Calculated properties

- perovskite yttrium scandate, uniaxial strain ε = -2% along [001]: DFT (PBEsol) onset energy of strong light absorption (abs. coeff. 10/μm) 4.861 eV, R at 589 nm 15.16 %, n at 589 nm 2.275, optical constant k at λ = 589 nm 0.000, n at 193 nm 2.553, optical constant k at λ = 193 nm 1.255
- triclinic C16H12N8Se2 (#2), pressure: 4.5 GPa: HSE06+D3 theoretical E_g (direct) 2.671 eV